First-principles data

When Ga2ScN3 (P63mc) (+1.6% uniaxial strain along [11-20]) is calculated with DFT (PBE), the volume is 12.8 Å^3/atom.
We ran B3LYP on CdPbS2 (P3m1) and found that its calculated E_g (direct) is 3.047 eV.